Simulation summary

r²SCAN+rVV10 run on alpha-diarsenic triselenide, germanium replacing arsenic, Wyckoff position 4e, coordinated by 3 Se at 2.42 Å on average finished: shortest Ge–Se separation, defect charge +1 = 2.36 Å, off-centre displacement of the Ge atom at charge +1 = 0.50 Å, shortest Ge–Se separation, defect charge 0 = 2.42 Å, off-centre displacement of the Ge atom at charge 0 = 0.23 Å